DFT results

[r²SCAN] Pd₂Te₃(101̄0) surface in P3̄m1, film thickness 14.2 Å: work function = 4.85 eV
[r²SCAN] delafossite AgInO2 in R-3m, Ta substituting for Ag, 1 in 7: net spin magnetisation per cell = 2.074 μ_B